When ordered Ta2.75Nb0.25Cr (No. 221) (+1% uniaxial strain along [111]) is calculated with r²SCAN, the density of states within about 0.4 eV of the Fermi level is 1.190 states/eV per atom, the energy relative to the unstrained cell is 0.473 meV/atom and the uniaxial stress, positive in tension is 0.985 GPa.